First-principles data

formula & symmetry & system & method & c-axis κ$_{lat}$ at 300 K from first-principles Boltzmann transport (r²SCAN) [W/(m·K)] \\
\hline
Sc$_2$Al$_4$WO$_{12}$ & R$\bar{3}$, no. 148 & temperature: 300 & r2SCAN & 10.97 \\